r²SCAN+rVV10 predicts that P42/nmc ZrO2(001) with a P63/mmc Pt2B(0001) overlayer (remark: this method failed a lab check: work of separation) has a work of separation of 1.50 J/m².